crystal	space group	system	functional	result
SrMnGe2O6	C2/c	-	r2SCAN+U	spin-spiral energy gain over the lowest collinear state 0.0 meV per magnetic atom; relative reduction in the energy cost of a spin twist due to competing magnetic couplings 0.00 %; spin-spiral turn angle between the closest neighbors that turn, measured from collinear alignment 0.00 deg; twist rate of the spin spiral 0 ° per nm
MgTa₂O₄	Pnnm	-	r²SCAN	ρ 9.63 g/cm³; formation energy with respect to competing phases 48 meV/atom; E_coh 6.86 eV atom⁻¹
Fe₂SBr₂	Cmc2₁	-	r2SCAN+rVV10	calculated electronic band gap 0.23 eV
VO2	P4/nmm	double counting: following, bands: r2scan, kelvin: 600	r2SCAN+DMFT at 600 K	relative DMFT spectral weight of the magnetic ions at the poorer gap edge (taken as 0 for no gap or a gap set by a wide band) 88 %